hybrid DFT (HSE06) predicts that lithium on the aluminum site in corundum (alumina) (charge -1, spin 1/2, about C1 symmetry, nucleus: Al with 6 O at 1.83 to 1.97 Å, 1.87 Å from the atom with the most spin) (remark: the isotropic part lacks core polarization) has an isotropic component of the aluminum-27 hyperfine interaction of -24.2 MHz and a b(²⁷Al) = (A∥ − A_iso)/2 of 1.17 MHz.